First-principles data

Q: What does DFT (PBEsol) give for a neutral manganese-site vacancy (3-fold site) in C2Mn3Zn (P6_3/mmc, No. 194) (relative to the pure elements, supercell of 48 atoms)?
A: The energy of formation is 2.09 eV.

Task: estimate the HSE06 hybrid DFT result for the AuNi2Sn2 (11-20) surface (P3m1, No. 156) (4.3 Å thin film).
Answer: DOS within ~0.2 eV of EF 0.490 states/eV per atom

Task: estimate the r2SCAN meta-GGA result for the (100) surface of Cd2SnGeAs4 (I-4) (9.0 Å film).
Answer: EA 4.25 eV

Task: estimate the r2SCAN meta-GGA result for the SnZr2 (101) surface (I4/mcm, No. 140) (10.9 Å thin film).
Answer: average nearest-neighbour interatomic distance 2.934 angstrom, film thickness measured between the outermost atomic centers 9.469 angstrom and minimum interatomic distance 2.899 angstrom